Relaxed structures from a DFT study of interstitial H near the interface of amorphous Al2O3 on SnO(001)

They can include metastable forms and reference structures, such as a clean host or a free molecule. Learned potentials proposed many of the starting structures, and made any amorphous part.

A periodic cell (Al100HO246Sn96, charge -1), relaxed in HSE06+D3(BJ):
443
Lattice="10.7281 10.7281 0 -10.7281 10.7281 0 0 0 28.4067" pbc="T T T"
Sn 1.726 2.03 1.744
Sn 4.532 4.62 1.703
Sn -0.79 4.709 1.681
Sn 7.144 7.349 1.69
Sn -3.583 7.35 1.688
Sn -1.054 10.094 1.704
Sn 9.675 10.095 1.704
Sn -3.66 12.67 1.711
Sn 7.069 12.669 1.71
Sn 1.726 12.758 1.744
Sn 4.531 15.348 1.702
Sn -0.791 15.438 1.681
Sn 1.813 7.456 1.863
Sn -6.456 9.995 1.891
Sn 4.273 9.994 1.891
Sn 1.813 18.184 1.863
O -2.192 3.335 2.723
O -2.192 14.063 2.723
O 0.271 0.74 2.843
O -2.125 6.022 2.819
O 3.231 6.045 2.803
O -5.04 8.616 2.837
O 5.687 8.615 2.838
O 0.33 8.795 2.842
O 0.271 11.468 2.842
O -2.125 16.75 2.821
O 3.231 16.774 2.804
O 0.33 19.523 2.843
O 3.174 3.349 2.909
O -4.809 5.935 2.853
O 5.919 5.935 2.857
O 0.571 6.116 2.907
O -2.346 8.706 2.914
O 8.382 8.706 2.913
O -5.106 11.301 2.883
O 5.624 11.299 2.881
O 5.852 13.979 2.95
O 3.173 14.076 2.909
O 0.57 16.845 2.908
O 0.479 3.422 2.972
O -7.793 11.398 2.98
O -2.43 11.398 2.972
O 2.936 11.397 2.98
O 8.298 11.398 2.973
O -4.876 13.98 2.953
O 0.479 14.15 2.971
O -7.719 8.698 3.162
O 3.009 8.698 3.162
Sn -0.98 2.048 4.012
Sn -3.485 4.635 3.972
Sn 1.858 4.706 4.041
Sn -0.924 7.389 4.008
Sn -3.701 10.007 4.045
Sn 7.028 10.006 4.046
Sn -0.98 12.776 4.011
Sn -3.484 15.362 3.974
Sn 1.857 15.434 4.041
Sn -0.924 18.118 4.008
Sn -6.221 7.274 4.06
Sn 4.506 7.273 4.061
Sn -9.142 10.112 4.1
Sn 1.586 10.111 4.1
Sn -6.312 12.715 4.073
Sn 4.417 12.715 4.071
Sn 1.748 1.945 6.534
Sn -0.799 4.613 6.519
Sn 4.568 4.583 6.537
Sn -3.557 7.269 6.525
Sn 1.808 7.309 6.531
Sn 7.166 7.264 6.531
Sn 4.349 9.944 6.539
Sn -6.381 9.951 6.54
Sn -1.02 9.969 6.523
Sn 9.707 9.976 6.524
Sn -3.626 12.631 6.528
Sn 7.106 12.626 6.525
Sn 1.751 12.674 6.528
Sn -0.8 15.341 6.515
Sn 4.563 15.312 6.529
Sn 1.812 18.035 6.528
O 0.31 0.607 7.613
O -2.173 3.246 7.581
O 3.188 3.263 7.628
O -2.123 5.935 7.632
O 3.241 5.947 7.611
O -4.998 8.591 7.603
O 0.357 8.646 7.611
O 5.724 8.584 7.615
O -5.06 11.276 7.643
O 0.315 11.33 7.603
O 5.676 11.269 7.633
O -2.176 13.974 7.574
O 3.189 13.989 7.626
O -2.125 16.663 7.632
O 3.243 16.678 7.61
O 0.36 19.379 7.602
O 0.501 3.287 7.738
O -4.799 5.907 7.694
O 0.566 5.966 7.695
O -2.314 8.608 7.728
O 8.41 8.614 7.72
O -7.743 11.308 7.692
O -2.379 11.291 7.704
O 2.99 11.309 7.688
O 8.353 11.297 7.717
O 0.502 14.013 7.729
O 5.871 13.953 7.733
O -4.801 16.632 7.712
O 0.567 16.696 7.689
O -7.676 8.626 7.766
O 3.048 8.626 7.765
O -4.858 13.955 7.751
Sn -0.939 1.918 8.795
Sn -3.474 4.573 8.798
Sn 1.885 4.614 8.802
Sn -6.235 7.261 8.805
Sn -0.876 7.284 8.806
Sn 4.488 7.259 8.819
Sn -3.696 9.942 8.815
Sn 7.032 9.935 8.816
Sn -9.065 9.974 8.807
Sn 1.664 9.978 8.807
Sn -6.299 12.627 8.825
Sn -0.934 12.644 8.789
Sn 4.431 12.625 8.811
Sn -3.466 15.3 8.807
Sn 1.879 15.342 8.808
Sn -0.871 18.014 8.803
Sn -0.804 15.16 11.248
Sn 1.745 1.825 11.253
Sn -0.751 4.45 11.254
Sn -3.577 7.207 11.305
Sn 1.884 7.224 11.275
Sn -1.063 9.934 11.309
Sn 4.355 9.883 11.35
Sn 9.663 9.905 11.303
Sn 7.108 12.548 11.326
Sn 1.764 12.568 11.275
Sn 4.674 15.243 11.28
Sn 1.914 17.938 11.299
Sn -6.384 9.885 11.358
Sn -3.577 12.608 11.385
Sn -6.059 15.243 11.353
Sn -3.55 17.868 11.377
O -1.996 13.735 12.223
O -1.949 16.66 12.2
O 0.259 0.517 12.333
O -2.045 5.814 12.35
O 0.274 11.252 12.347
O -7.485 13.886 12.311
O 3.287 13.897 12.293
O 3.358 16.596 12.35
O -2.125 3.144 12.358
O 0.621 5.876 12.423
O 3.281 5.871 12.364
O -4.984 8.519 12.398
O 0.328 8.544 12.356
O 5.649 11.249 12.439
O 0.336 19.272 12.351
O 0.553 3.171 12.489
O -4.705 5.84 12.503
O 5.72 8.589 12.451
O -2.454 11.123 12.521
O -7.808 11.229 12.475
O -5.129 11.169 12.518
O 2.961 11.246 12.503
O 8.309 11.184 12.507
O 0.618 13.918 12.527
O 0.715 16.614 12.481
O -2.311 8.445 12.598
O -7.681 8.543 12.611
O 8.407 8.5 12.636
O 3.013 8.558 12.561
O 5.932 13.908 12.565
O -4.769 16.617 12.613
O -4.831 13.844 12.656
Sn -0.824 17.864 13.345
Sn -0.833 7.153 13.355
Sn 2.007 4.476 13.524
Sn 2.011 15.213 13.522
Sn -0.898 1.846 13.605
Sn -3.411 4.49 13.618
Sn -9.101 9.912 13.617
Sn 1.628 9.935 13.614
Sn -0.894 12.636 13.607
Sn 4.426 12.59 13.625
Sn -6.202 7.173 13.658
Sn 4.456 7.215 13.685
Sn -3.745 9.866 13.652
Sn 6.998 9.884 13.651
Sn -6.362 12.549 13.657
Sn -4.186 15.232 14.203
H -5.974 15.286 14.569
O -0.233 4.56 15.648
O -0.213 15.289 15.64
Al -0.32 6.521 15.881
Al -0.312 17.25 15.871
O 1.513 6.266 16.072
O 1.522 16.999 16.075
O -7.644 8.815 16.438
O 3.079 8.813 16.443
Al 1.382 4.541 16.538
Al 1.394 15.274 16.539
O 0.102 8.199 16.674
O 0.106 18.932 16.672
O -1.775 6.06 16.93
O -1.765 16.786 16.924
Al 1.875 7.728 16.955
Al 1.878 18.461 16.957
O 2.588 3.487 17.055
Al -1.177 4.392 17.126
O 2.594 14.212 17.055
Al -1.166 15.117 17.11
O 0.563 1.616 17.338
O -1.834 10.78 17.327
O 8.893 10.78 17.327
O 0.572 12.334 17.341
O -2.077 2.983 17.614
Al -0.852 9.296 17.648
Al -6.856 9.793 17.598
Al 3.872 9.79 17.6
O -2.065 13.711 17.613
Al -0.851 20.025 17.647
O -4.87 14.781 17.667
O 5.825 14.77 17.69
Al -8.543 12.737 17.827
Al 2.192 12.735 17.829
Al -1.028 1.525 17.904
O -7.341 11.435 17.913
O 3.391 11.432 17.916
Al -1.02 12.251 17.902
O -2.411 8.547 17.979
O 8.318 8.545 17.975
O -5.067 9.416 17.989
O 5.662 9.412 17.987
O 0.299 4.722 18.074
O 0.305 15.449 18.07
Al -3.384 10.221 18.194
Al 7.343 10.22 18.193
Al -2.358 6.855 18.387
Al -3.738 13.715 18.396
Al 6.975 13.714 18.398
Al -2.352 17.58 18.381
O -6.344 6.695 18.502
O 4.388 6.689 18.498
O 1.743 7.116 18.659
O -4.007 11.973 18.714
O 6.719 11.97 18.716
O 1.741 17.847 18.66
O -3.958 6.642 18.922
O -3.953 17.369 18.915
Al -4.983 5.153 19.027
Al -5.179 7.911 18.98
Al 5.552 7.908 18.978
Al -4.98 15.881 19.018
O -7.658 9.324 19.12
O 3.074 9.321 19.124
O -0.013 9.437 19.217
O -0.014 20.166 19.217
Al 0.508 5.933 19.375
Al 0.508 16.659 19.372
O -1.136 1.237 19.622
O -1.26 6.207 19.596
O -1.134 11.963 19.622
O -1.259 16.933 19.594
Al 3.242 6.175 19.694
O -8.517 12.682 19.691
O 2.215 12.681 19.693
Al 3.241 16.906 19.698
O -3.646 4.089 19.823
Al -7.706 11.015 19.824
Al 3.024 11.014 19.825
O -3.651 14.815 19.821
Al 1.59 8.588 19.933
Al 1.588 19.317 19.933
O -3.045 10.124 19.978
O 7.684 10.121 19.977
O 1.898 5.033 20.206
O 1.898 15.762 20.206
O 4.568 5.147 20.424
O 4.567 15.882 20.432
Al -1.183 10.092 20.455
Al 9.544 10.091 20.455
Al -4.299 11.513 20.475
Al 6.43 11.512 20.476
O -5.038 8.402 20.707
O 5.691 8.4 20.704
O -6.161 11.328 20.656
O 4.569 11.326 20.659
Al 2.101 3.322 20.809
O 0.553 7.293 20.781
Al 2.103 14.05 20.809
O 0.552 18.021 20.782
O 3.003 7.363 21.038
O 3.001 18.094 21.041
Al -0.736 2.027 21.091
O -8.834 10.006 21.088
O 1.894 10.005 21.088
Al -0.735 12.755 21.089
O -1.785 8.481 21.313
O -1.785 19.208 21.314
Al -1.308 6.697 21.366
O -4.476 13.025 21.435
O 6.253 13.025 21.434
Al -1.307 17.424 21.364
Al -3.496 9.015 21.531
Al 7.232 9.013 21.529
O 0.575 3.073 21.589
Al -3.478 3.889 21.583
O 0.575 13.802 21.588
Al -3.479 14.616 21.582
O -1.875 3.156 21.825
O -0.658 11.134 21.841
O 10.069 11.133 21.841
O -7.163 13.905 21.802
O -1.876 13.884 21.823
O 3.566 13.906 21.804
O -2.852 5.813 21.905
Al -6.263 7.929 21.91
Al 4.466 7.929 21.907
O -2.853 16.54 21.902
Al -6.101 12.533 21.967
Al 4.628 12.534 21.967
Al 1.494 6.433 22.067
O -3.877 10.684 22.105
O 6.853 10.683 22.105
Al 1.493 17.162 22.069
Al 4.344 4.85 22.213
Al 4.344 15.579 22.218
O -0.142 5.598 22.342
O -0.143 16.326 22.343
O -5.735 6.497 22.723
O 4.994 6.495 22.717
Al -8.629 9.48 22.739
Al 2.099 9.48 22.738
Al -0.615 3.917 22.91
O 2.637 5.294 22.896
Al -0.616 14.645 22.909
O 2.635 16.023 22.898
O -6.87 9.219 22.961
O 3.859 9.218 22.959
O -4.716 15.054 23.004
O 6.012 15.055 23.005
Al -3.997 6.356 23.133
O -3.824 8.243 23.089
O 6.903 8.242 23.087
Al -3.997 17.083 23.131
O 1.5 7.847 23.225
O 1.499 18.576 23.226
Al -0.226 0.574 23.557
Al -3.352 11.342 23.612
Al -0.226 11.302 23.557
Al 7.376 11.342 23.612
O -6.337 11.81 23.551
O 4.391 11.81 23.551
O -9.363 10.611 23.834
O 1.365 10.611 23.834
O -0.232 2.301 23.907
O -0.23 13.029 23.906
O -1.792 10.684 24.11
O 8.937 10.683 24.11
O -3.439 12.999 24.119
O 7.289 12.998 24.119
O -1.606 4.401 24.327
Al 4.666 9.98 24.349
O -1.606 15.129 24.327
Al -6.062 9.98 24.351
Al 2.662 4.825 24.621
O -6.732 14.396 24.643
O 3.996 14.397 24.643
Al 2.661 15.553 24.623
Al -4.868 14.077 24.667
Al 5.86 14.078 24.667
O -3.585 6.632 24.834
O -4.318 10.398 24.817
O 6.41 10.397 24.816
O -3.585 17.359 24.833
Al 1.457 7.441 24.928
Al -3.799 8.439 24.889
Al 6.929 8.439 24.888
Al 1.456 18.17 24.929
Al -6.995 12.554 25.087
Al 3.733 12.554 25.086
O 1.077 4.298 25.183
O -5.592 8.408 25.247
O 5.136 8.407 25.245
O 1.077 15.026 25.185
Al -2.338 2.992 25.403
O 2.895 6.432 25.404
O -0.049 6.716 25.444
Al -2.339 13.72 25.404
O 2.895 17.161 25.405
O -0.049 17.444 25.445
Al 0.49 2.547 25.545
Al 0.49 13.275 25.544
O -7.126 10.617 25.623
O 3.602 10.616 25.622
Al -0.637 5.025 25.682
O -8.638 12.558 25.682
O 2.091 12.558 25.681
Al -0.637 15.753 25.682
O 1.44 8.905 25.801
Al -9.045 10.723 25.795
Al 1.683 10.723 25.794
O 1.44 19.634 25.802
O -0.045 0.576 25.927
O -3.745 4.027 25.883
Al -1.647 10.593 25.891
Al 9.081 10.592 25.891
O -0.045 11.304 25.926
O -5.435 12.765 25.878
O 5.293 12.765 25.878
O -3.745 14.754 25.882
O -2.256 8.854 26.004
O 8.471 8.854 26.004
Al -3.662 5.71 26.33
Al -6.405 7.21 26.291
Al 4.323 7.21 26.29
Al -3.662 16.438 26.329
O -0.872 3.316 26.426
Al -4.416 11.467 26.419
Al 6.312 11.467 26.418
O -2.712 11.9 26.415
O 8.016 11.9 26.415
O -0.873 14.044 26.426
Al -1.129 7.547 26.646
Al -1.129 18.275 26.647
O -1.952 5.972 26.833
O -1.953 16.699 26.833
O -5.178 6.223 26.974
O 5.55 6.223 26.973
O -7.303 8.239 27.426
O 3.425 8.239 27.424
Al -6.852 9.994 27.388
Al 3.876 9.994 27.386
Al 1.6 8.685 27.594
O -5.215 10.509 27.578
O 5.513 10.509 27.577
Al 1.599 19.413 27.595
O -8.604 10.406 27.67
O 2.124 10.405 27.669
O -0.048 8.146 27.858
O -0.049 18.874 27.858
